{"formula": "Cu2Ti0.25La0.75In", "sg": "Fm-3m", "case": "random alloy", "xc": "r²SCAN", "formation energy [eV atom⁻¹]": -0.26}
{"formula": "ZnGaInO4", "sg": "P2/m", "case": "Al_Ga–Sn_In complex, modeled as an ordered alloy", "xc": "PBE0", "binding energy (isolated defects minus complex) for (Al_Ga-Sn_In)^1+ from Al_Ga^0 + Sn_In^1+ [eV]": 0.01}
{"formula": "SnGeS3", "sg": "P2_1/c", "case": "F_S, Wyck. 4e, frac. coords 0.05 0.68 0.92, defect's lowest-energy growth limit", "xc": "r2SCAN+rVV10 with HSE06 band edges", "E_form at the VBM (q = +1) [eV]": -0.19, "E_form at the VBM (q = -1) [eV]": 1.62}
{"formula": "PdMg2O4", "sg": "Cmmm", "case": "(201) slab, O termination above Mg2PdO2, from the bulk band edges", "xc": "HSE", "IP [eV]": 7.08}
{"formula": "BeZn2O3", "sg": "Imm2", "case": "Zn_i", "xc": "r2SCAN with HSE06 band edges", "remark": "further charges may be stable", "unpaired-electron count n_unp at a net charge of +2": 0.00, "unpaired-electron count n_unp at a net charge of +1": 1}
{"formula": "SnZn2SiAs4", "sg": "I-4", "case": "(101) slab, half a layer of Zn termination above As, from the bulk band edges", "xc": "HSE", "electron affinity χ [eV]": 3.85}
{"formula": "SnIn3Pd4Ba2", "sg": "P-4m2", "case": "(001) slab, half a layer of Ba termination above Pd", "xc": "r²SCAN", "vacuum work function [eV]": 2.01}
{"formula": "K2CdCr2O8·2H2O", "sg": "P-1", "case": "(001) slab, H termination above 2 O", "xc": "r²SCAN", "E_surf [J/m²]": 0.19}
{"formula": "double perovskite NbDySr2O6", "case": "V_Dy, in the growth limit that most favours this defect", "xc": "r2SCAN with HSE06 band edges", "formation energy ΔEf with the Fermi level at the center of the bandgap [eV]": 1.57}
{"formula": "Mn3Ge5", "sg": "P-4n2", "case": "(100) surface, ending in Ge (out of 3 Ge) over Ge, Ge, 2 Ge (out of 3 Ge), 6 Mn and 3 Ge", "xc": "r²SCAN", "vacuum work function [eV]": 4.48}
{"formula": "AgZnGaS3", "sg": "Cm", "case": "Li on Zn's site, in the growth that favours it most", "xc": "r2SCAN with HSE06 band edges", "remark": "further charges may be stable", "formation energy ΔEf with the Fermi level at the center of the bandgap [eV]": -0.11}
{"formula": "Hg0.371Cd0.629Te", "sg": "F-43m", "case": "random alloy", "xc": "r2SCAN+rVV10", "cell volume per atom [Å^3/atom]": 34.6}
{"formula": "Fe4O5", "sg": "Cmcm", "case": "O migration by the vacancy mechanism, charge: -2, path: the easiest that leads in all three directions", "xc": "r2SCAN+U on a learned potential's paths", "energy barrier for 3D migration [eV]": 1.26}
{"formula": "α-CuI2O6", "case": "(001) slab, I termination above O and O", "xc": "r²SCAN", "E_surf [J/m²]": 0.58}
{"formula": "Al2CuAgS4", "sg": "I-42m", "case": "H_i, in the growth limit that most favours this defect", "xc": "r2SCAN with HSE06 band edges", "formation energy ΔEf with the Fermi level at the center of the bandgap [eV]": 1.91}
{"formula": "Zn2MgS3", "sg": "Imm2", "case": "Al_Zn, in the growth limit that most favours this defect", "xc": "r2SCAN with HSE06 band edges", "E_form at the VBM (q = +1) [eV]": -2.27, "E_form at the VBM (q = 0) [eV]": 1.37, "E_form at the VBM (q = -1) [eV]": 5.22}